{"formula": "Co15VTe8O24F16", "sg": "No. 1", "xc": "r2SCANh", "electronic band gap (r2SCANh hybrid meta-GGA) [eV]": 1.79}
{"formula": "FeNi23Zn6O30", "sg": "No. 8", "xc": "r2SCANh", "electronic band gap (r2SCANh hybrid meta-GGA) [eV]": 1.71}
{"formula": "HfSc22EuTe12Se24", "sg": "No. 25", "xc": "r2SCANh", "electronic band gap (r2SCANh hybrid meta-GGA) [eV]": 0.68}